HgS$_{2}$Zn (space group P3m1) | HSE06@PBE | theoretical max. energy gap near E$_{F}$: 1.504 eV | theoretical gap between the highest occupied and lowest unoccupied levels: 1.504 eV
6H-I$_{2}$Pb, selenium-on-iodine substitution (site 3 of 6), substitution level 1/24 | r2SCAN+rVV10 | theoretical max. energy gap near E$_{F}$: 2.439 eV | theoretical gap between the highest occupied and lowest unoccupied levels: 0.023 eV [expt.: undoped I2Pb (hexagonal, P-3m1): band gap = 2.3 eV (300 K, direct)]
Ge$_{3}$O$_{8}$Si (space group P2), neutral antisite silicon on the germanium sublattice (site 3 of 3), supercell of 24 atoms | rSCAN | theoretical max. energy gap near E$_{F}$: 3.208 eV | theoretical gap between the highest occupied and lowest unoccupied levels: 3.208 eV
Si5GeN8 (space group Pm) | HSE06@PBE | theoretical max. energy gap near E$_{F}$: 5.647 eV | theoretical gap between the highest occupied and lowest unoccupied levels: 5.647 eV
HfO$_{8}$Zr$_{3}$ (space group Pmm2), nitrogen-on-oxygen substitution (site 6 of 6), substitution level 1/16 | GGA-PBE | theoretical max. energy gap near E$_{F}$: 2.724 eV | theoretical gap between the highest occupied and lowest unoccupied levels: 0.398 eV
LiH (space group R-3m), neutral Li vacancy, under -2.4% of biaxial strain in the (111) plane, 54-atom cell | r2SCAN+rVV10 | theoretical max. energy gap near E$_{F}$: 3.719 eV | theoretical gap between the highest occupied and lowest unoccupied levels: 0.000 eV
AlGa$_{2}$P$_{3}$ (space group I$\bar{4}$m2), neutral phosphorus monovacancy (next to 2 Al and 2 Ga), supercell of 30 atoms | GGA-PBEsol | theoretical max. energy gap near E$_{F}$: 0.901 eV | theoretical gap between the highest occupied and lowest unoccupied levels: 0.000 eV
GaInO$_{6}$Sc$_{2}$ (space group P$\bar{3}$m1), neutral oxygen monovacancy (next to 3 Ga and 1 Sc), supercell of 30 atoms | GGA-PBE | theoretical max. energy gap near E$_{F}$: 1.476 eV | theoretical gap between the highest occupied and lowest unoccupied levels: 1.476 eV
Sn3SSe5, neutral Se vacancy (site 2 of 5) in a sheet, 27-atom cell | GGA-PBEsol | theoretical max. energy gap near E$_{F}$: 0.747 eV | theoretical gap between the highest occupied and lowest unoccupied levels: 0.055 eV
Sb$_{2}$Se$_{2}$Te (space group R3m), chlorine-on-tellurium substitution, doped at 1 in 7, biaxially strained by +3% in the (0001) plane | LDA | theoretical max. energy gap near E$_{F}$: 0.208 eV | theoretical gap between the highest occupied and lowest unoccupied levels: 0.000 eV
CuAu-I AlAs$_{2}$Ga | HSE06@PBE | theoretical max. energy gap near E$_{F}$: 1.765 eV | theoretical gap between the highest occupied and lowest unoccupied levels: 1.765 eV
MgO, bismuth-on-magnesium substitution, substitution level 1/16 | GGA-PBEsol (remark: doubtful: the moment doesn't fit the electron count, so bands are partly filled on this k-mesh) | theoretical max. energy gap near E$_{F}$: 3.403 eV | theoretical gap between the highest occupied and lowest unoccupied levels: 0.000 eV [expt.: undoped MgO (rock salt, Fm-3m): band gap = 7.7 eV]